alpha-quartz SiO2 (P3221), Ge on Si's site next to interstitial O, charge -1, spin 1/2, about C1 symmetry, nucleus: O with 1 Si at 1.70 Å and 1 Ge at 1.91 Å, part of the defect and with the most spin by hybrid DFT (HSE06) → smallest-magnitude principal value of the ¹⁷O hyperfine tensor 81.4 MHz, ¹⁷O principal hyperfine coupling constant (middle by magnitude) 82.6 MHz, largest-magnitude principal value of the ¹⁷O hyperfine tensor -194 MHz, core-polarisation term of the isotropic ¹⁷O HFCC 79.2 MHz
m-HfO2, nitrogen-nitrogen pair (N_i–N_i), charge -1, spin 1/2, about Ci symmetry, nucleus: O with 3 Hf at 2.03 to 2.22 Å and 1 N at 2.18 Å, 2.18 Å from the atom with the most spin, mean of 2 alike by hybrid DFT (HSE06) → smallest-magnitude principal value of the ¹⁷O hyperfine tensor 1.67 MHz, ¹⁷O principal hyperfine coupling constant (middle by magnitude) 1.77 MHz, largest-magnitude principal value of the ¹⁷O hyperfine tensor 2.24 MHz, core-polarisation term of the isotropic ¹⁷O HFCC -0.88 MHz